DFT results

Q: What does r2SCAN+rVV10 give for Bi$_2$PtPdBa (space group P2$_1$/m)?
A: The (V$_{xx}$ − V$_{yy}$)/V$_{zz}$ at the Ba site is 0.20.